Computed values

[PBEsol + Boltzmann transport with a constant mean free path] β1-Mg3In, structure optimized with r2SCAN (remark: the same calculation in r2SCAN missed its lab check): normal Hall coefficient at 295 K (low field along a, negative for n-type conduction) = 0.549 ×10⁻¹⁰ m³/C, low-field ordinary Hall coefficient R_H at 295 K for B ∥ c = -1.60 ×10⁻¹⁰ m³/C, ordinary Hall effect (OHE) coefficient averaged over orientations at 295 K (weak field, negative for electrons) = -0.167 ×10⁻¹⁰ m³/C
[PBE0-D3(BJ)//ωB97X-D3(BJ)] dissociation of AsH(SiH3) into As(SiH3) and H in the gas phase (remark: not checked against measurements): bond cleavage energy at 0 K = 2.86 eV
[rev-vdW-DF2] iron substituting for molybdenum next to one hydrogen adatom in free-standing monolayer 2H-MoS2 (remark: a lower bound, as the guest's own compounds aren't counted; not checked against measurements): Mo-rich neutral formation energy relative to bcc Fe for Fe and gas-phase H2 for H = 3.08 eV, S-rich neutral formation energy relative to bcc Fe for Fe and gas-phase H2 for H = 0.41 eV
[optB88-vdW//rev-vdW-DF2] Al(N(CH3)2)2Br* decomposition to Al(N(CH3)2)Br* and N(CH3)2* on the Al-terminated (110) surface of Al3Ta (remark: this method puts whole depositions too far uphill): ΔE of reaction with adsorbates at infinite separation = 0.39 eV
[RPBE//rev-vdW-DF2] reaction Ir(EtCp)(chd)* → Ir(EtCp)* + chd* on Ir(111) precovered with 1.2 (EtCp) per nm², 1.61 nm² cell, chd: 1,3-cyclohexadiene (remark: the reactant is unbound in this method, so this means little): activation energy from the adsorbed reactant = 3.58 eV
[r²SCAN+rVV10] antipolar orthorhombic (Pbca) Hf0.5Zr0.5O2 doped with 9.38 cat.% Sr, charge-compensated by oxygen vacancies on 4.69% of the O sites, stress-free, Zr15Hf14Sr3O61 SQS supercell, one configuration: mean Sr charge state from Bader partitioning, positive for electron loss = 1.60 e, mean Hf charge state from Bader partitioning, positive for electron loss = 2.71 e, mean Zr charge state from Bader partitioning, positive for electron loss = 2.68 e, mean O charge state from Bader partitioning, positive for electron loss = -1.36 e
[PBEsol ΔSCF on r²SCAN+rVV10 geometries] bare amorphous InGaZnO4, C atom (in CH3Zn; bonded to 3 H and Zn) of reacted ZnMe2 (split into CH3Zn (on O) and CH3 (on In)), coverage 0.86 per nm² (remark: its lab check passed, but had no case like this; one small patch, and a learned potential made the glass; other products may be lower): C 1s core ionization energy (relative to the vacuum level of the surface with no adsorbate, calibrated using one experimental peak) = 288.89 eV
[harmonic transition-state theory on rev-vdW-DF2] the reaction Al(CH3)2BrCl* → Al(CH3)2Br* + Cl* on Al/Sc-terminated Al3Sc(111) (remark: this method missed its lab check on barriers): log10 of the forward rate constant in s⁻¹ at 200 °C = 10.5, log10 of the forward rate constant in s⁻¹ at 300 °C = 10.8, log10 of the forward rate constant in s⁻¹ at 400 °C = 11.0, 300 °C reverse rate constant per site at unit coverages, log10(k/s⁻¹) = 8.2